Calculations on CsRbNa₂Cu₂P₂ (space group #6) with HSE06 hybrid DFT yield an energy of mixing from CsNaCuP and RbNaCuP in the P21/m structure of 4.332 meV/atom.